Simulation summary

* Sc6SiSe5, (010) film, about 12 Å thick ({110} on the underlying cubic axes), with Y for the outermost Sc: DFT (PBEsol) average nearest-neighbor distance ⟨dNN⟩ 2.656 angstrom, geometric thickness (center to center of the outermost atoms) 9.989 angstrom, shortest interatomic distance between a substituted site and the remainder of the film 2.665 angstrom
* Ag2TiF6 [P-31m, trigonal], zinc incorporated on the silver sublattice (ZnAg), sublattice concentration 1/6: DFT (PBEsol) theoretical width of the largest electronic gap close to EF 2.071 eV, theoretical E_gap (HOMO-LUMO) 0.000 eV